- Cu1 In4 Ni3 (No. 229): PBEsol+SOC calculated band gap 0.00 eV
- N3 Ta1 Ti2 (No. 71): HSE06 calculated band gap 0.00 eV
- Ca1 P4 Pd2 (No. 139): PBEsol+DMFT calculated band gap 0.00 eV
- Ca1 F2 (No. 225): HSE06 calculated band gap 9.31 eV [observed: band gap 12.0 eV (298 K)]
- Ag1 Bi1 Ca1 (No. 186): HISS calculated band gap 0.25 eV
- Pd3SeS5 (R3): SCAN+rVV10 calculated band gap 0.00 eV
- F6 Na2 Te1 (No. 162): r2SCAN calculated band gap 4.50 eV
- Cu1 Hf4 Zn1 (No. 123): OFR2 calculated band gap 0.00 eV